Calculated properties

r2SCAN+rVV10 run on In3Ni2Co (space group P-3m1) finished: magnetic moment per atom = 0.29 Bohr magnetons per atom